Simulation summary

Si(100)-(2×1) with two H atoms per dimer, one at each end, C atom (in C5HCuF6O2; bonded to 3 F and C; one of 2 alike) of the adsorbed product of the step Si-H* + Cu(hfac)2 → Si-Cu(hfac)* + Hhfac, coverage 0.85 per nm² by PBEsol ΔSCF on r2SCAN+rVV10 geometries (remark: not checked against measurements; the product may have lower forms) => core-level C 1s binding-energy shift (relative to C bonded to 4 H in gaseous CH4) 5.73 eV